{"compound": "SrPdAg4 intermetallic", "space_group": "F-43m, #216", "system": "O_i (q = 0) center, 24 atoms per supercell", "method": "SOGGA", "density of electronic states g(E) within roughly 0.4 eV on either side of the Fermi level [states/eV per atom]": 0.304}
{"compound": "MgAg2In intermetallic", "space_group": "Fm-3m, #225", "system": "Au_Ag center, sublattice concentration 1/16", "method": "OFR2", "remark": "doubtful", "density of electronic states g(E) within roughly 0.4 eV on either side of the Fermi level [states/eV per atom]": 0.243}